Simulation summary

| Compound | Method | Remark | Atomic adsorption energy with respect to the isolated atom (negative means binding) [eV] |
|---|---|---|---|
| one adsorbed Sn atom on the bare (100) surface of TiN | r²SCAN+rVV10 | this method missed its lab check on metal adatoms; the program warned about an electronic state | -3.006 |
| a single Co adatom on Ru(0001) | PBEsol | the same calculation in r2SCAN+rVV10 missed its lab check on metal adatoms | -4.791 |
| single Mo adatom on the Cu_0.75Zr_0.25 top layer of Cu(111) | r²SCAN+rVV10 | this method missed its lab check on metal adatoms; the added element's arrangement is assumed | -2.904 |
| Pt adatom on Pt(111), ε_biax = −3% | RPBE | the same calculation in r2SCAN+rVV10 missed its lab check on metal adatoms | -3.676 |
| isolated copper adatom on the (111) surface of rhodium subjected to 3% tensile biaxial strain | r²SCAN+rVV10 | this method missed its lab check on metal adatoms; the slab's magnetism may be an artefact | -3.451 |
| single Mo adatom on the W_0.75Mn_0.25 top layer of W(110) | PBEsol | the same calculation in r2SCAN+rVV10 missed its lab check on metal adatoms; the added element's arrangement is assumed | -6.570 |
| Zr adatom on Mo(110) | RPBE | the same calculation in r2SCAN+rVV10 missed its lab check on metal adatoms | -5.570 |
| Pt adatom on Pd(111) | PBEsol | the same calculation in r2SCAN+rVV10 missed its lab check on metal adatoms | -4.662 |